First-principles data

We ran PBE0-D3(BJ) on gaseous [Y(NCO)3]2 and found that its shortest Y-N distance (centre to ligand) is 2.132 Å, its longest Y-N distance (centre to ligand) is 2.281 Å, its intrinsic atomic orbital charge on the central Y is 1.49 e, its Bader charge on the central Y is 2.29 e and its distance between the two central atoms is 5.681 Å.